We ran r²SCAN on Y2AuGe3 (space group Fmmm) and found that its field gradient Vzz (Au) is 1.74 ×10²¹ V/m², its field gradient's asymmetry (Au) is 0.15, its quadrupole coupling size (Au) is 23.1 MHz and its highest NQR line (Au) is 11.6 MHz.
When orthorhombic WIr<sub>2</sub>Zn<sub>2</sub> (space group Cmmm, No. 65) is calculated with r²SCAN, the field gradient Vzz (Ir) is 12.9 ×10²¹ V/m², the field gradient's asymmetry (Ir) is 0.30, the quadrupole coupling size (Ir) is 255 MHz and the highest NQR line (Ir) is 129 MHz.
We ran r²SCAN on PtCu2Zn6 (space group P-3m1) and found that its field gradient Vzz (Pt) is -5.71 ×10²¹ V/m² and its field gradient's asymmetry (Pt) is 0.00.
When orthorhombic TiNiRuIr (space group Pmmm, No. 47) is calculated with r²SCAN, the field gradient Vzz (Ir) is 8.49 ×10²¹ V/m², the field gradient's asymmetry (Ir) is 0.87, the quadrupole coupling size (Ir) is 167 MHz and the highest NQR line (Ir) is 93.7 MHz.
We ran r²SCAN on cadmium hexacyanoosmate(II) (space group P-31m, #162) and found that its field gradient Vzz (C) is -6.91 ×10²¹ V/m² and its field gradient's asymmetry (C) is 0.18.
We ran r²SCAN on tetragonal SrPdPtGe<sub>2</sub> (space group P4/nmm, No. 129) and found that its field gradient Vzz (Pt) is -1.65 ×10²¹ V/m² and its field gradient's asymmetry (Pt) is 0.00.
When orthorhombic SrCaHgAs<sub>2</sub> (space group Cmc2<sub>1</sub>, No. 36) is calculated with r2SCAN+rVV10, the field gradient Vzz (Hg) is 18.6 ×10²¹ V/m², the field gradient's asymmetry (Hg) is 0.28, the quadrupole coupling size (Hg) is 174 MHz and the highest NQR line (Hg) is 88.3 MHz.
We ran r²SCAN on monoclinic Ca<sub>6</sub>Zn<sub>2</sub>N (space group P2<sub>1</sub>/c, No. 14) and found that its field gradient Vzz (Zn) is -0.84 ×10²¹ V/m², its field gradient's asymmetry (Zn) is 0.91, its quadrupole coupling size (Zn) is 2.47 MHz, its highest NQR line (Zn) is 0.662 MHz, its field gradient Vzz (N) is -0.30 ×10²¹ V/m² and its field gradient's asymmetry (N) is 0.41.